Calculated properties

At the HSE level, a (100)-oriented surface of tetragonal Rb2K2OBr2 (I4/mmm) (d_slab = 10.3 Å) shows a conduction band minimum below the vacuum level of 1.33 eV. According to vdW-DF-C09, a sheet of Sn2InSbTe5 (Cmc21) (1 layer) has a conduction band minimum below the vacuum level of 4.11 eV. At the HISS level, a (010)-oriented surface of monoclinic Pb5SSe3Te (Cm) (d_slab = 6.5 Å) shows a conduction band minimum below the vacuum level of 3.80 eV. According to r²SCAN, the (010) surface of Ga3AlN2As2 (Cm) (3.5 Å film) has a conduction band minimum below the vacuum level of 3.05 eV. According to optB88-vdW, a (010)-oriented surface of monoclinic B4P2AsSb (Cm) (d_slab = 8.4 Å) has a conduction band minimum below the vacuum level of 4.88 eV. At the DFT-LDA level, sulfur-site selenium (next to 2 Te and 1 Zr) in a sheet of ZrTeS4 (1 in every 48 substituted) (remark: doubtful: the cells may differ in a second way, such as a distortion that only some of them made, so their differences needn't come from the stated change) shows a conduction band minimum below the vacuum level of 5.08 eV. According to GGA-PBEsol, the (001) surface of CdGa2GeO6 (C2/c) (7.9 Å film) has a conduction band minimum below the vacuum level of 5.59 eV. At the r²SCAN level, a (110)-oriented surface of M-type gadolinium tantalate (C2/c) (d_slab = 4.8 Å) shows a conduction band minimum below the vacuum level of 1.22 eV. At the r²SCAN level, a (100)-oriented surface of monoclinic Ca2Hf3O8 (C2/m) (d_slab = 5.2 Å) (remark: doubtful: two programs disagree under PBEsol) shows a conduction band minimum below the vacuum level of 0.48 eV. At the DFT-LDA level, a (010)-oriented surface of orthorhombic silver indium telluride (Pna2_1) (d_slab = 4.5 Å) shows a conduction band minimum below the vacuum level of 3.83 eV. At the r²SCAN level, the (110) surface of Cs2NaTiF6 (Fm-3m) (9.3 Å film) shows a conduction band minimum below the vacuum level of 2.10 eV. At the GGA-PBEsol level, a (001)-oriented surface of orthorhombic CaMgS2 (Cmcm) (d_slab = 16.4 Å) shows a conduction band minimum below the vacuum level of 2.09 eV. At the r²SCAN level, a (010)-oriented surface of monoclinic Ga2Al3As5 (Cm) (d_slab = 6.0 Å) shows a conduction band minimum below the vacuum level of 4.88 eV. At the HISS level, a (11-20)-oriented surface of trigonal GaAl2N2P (P3m1) (d_slab = 6.7 Å) shows a conduction band minimum below the vacuum level of 3.42 eV. At the r²SCAN+D3(BJ) level, a (11-20)-oriented surface of rhombohedral Cd4ZnS4Te (R3m) (d_slab = 4.1 Å) shows a conduction band minimum below the vacuum level of 3.51 eV. At the r²SCAN level, the (100) surface of AgAlS2 (Pna21) (16.4 Å film) shows a conduction band minimum below the vacuum level of 3.96 eV. At the HISS level, the (100) surface of TlHBr2 (I4/mcm) (14.7 Å film) shows a conduction band minimum below the vacuum level of 2.99 eV. At the TM level, a sheet of GeO (Pca21) (2 layers) shows a conduction band minimum below the vacuum level of 3.02 eV. At the HSE level, the (10-11) surface of SnGe (P63/mmc) (10.9 Å film, hydrogen-capped) shows a conduction band minimum below the vacuum level of 3.62 eV. At the r²SCAN level, a (11-20)-oriented surface of hexagonal lanthanum oxysulfide (P-3m1) (d_slab = 8.0 Å) shows a conduction band minimum below the vacuum level of 1.45 eV. At the HLE16 level, the (100) surface of stannite CuZn2InS4 (I-42m) (10.8 Å film) shows a conduction band minimum below the vacuum level of 4.20 eV. At the r²SCAN level, the (11-20) surface of InGaP2 (R-3m) (8.0 Å film) shows a conduction band minimum below the vacuum level of 4.02 eV. According to r²SCAN+D3(BJ)-ATM, a freestanding sheet of orthorhombic SbAsTe3 (Pnma) (3 ML) has a conduction band minimum below the vacuum level of 4.17 eV. At the HSE level, a (10-10)-oriented surface of rhombohedral PbSnSSe (R-3m) (d_slab = 6.0 Å) shows a conduction band minimum below the vacuum level of 3.95 eV.